Crystal  Case  Method  Remark  Arrhenius parameter E_a of molecular desorption at 250 °C [eV]  log10 of the desorption prefactor of the molecularly adsorbed species in s⁻¹ at 250 °C  Base-10 logarithm of the rate constant for desorption of the intact molecule in s⁻¹ at 150 °C  Base-10 logarithm of the rate constant for desorption of the intact molecule in s⁻¹ at 250 °C  Base-10 logarithm of the rate constant for desorption of the intact molecule in s⁻¹ at 350 °C  Base-10 logarithm of the rate constant for desorption of the intact molecule in s⁻¹ at 450 °C
hydroxylated (-111) surface of monoclinic HfO2 with terminal and bridging OH coverages of 2.3 and 2.3 nm⁻², respectively  (cyclopentadienyl)tris(dimethylamido)hafnium adsorbed, in-plane cell area 1.31 nm²  transition-state theory on r²SCAN+rVV10  not checked against measurements  1.32  22.0  6.2  9.3  11.3  12.8